First-principles data

Crystal; Symmetry; Theory; Magnetic moment per atom [μB/atom]
monoclinic FeOCl·2H2O; P2_1; DFT-PBE; 0.00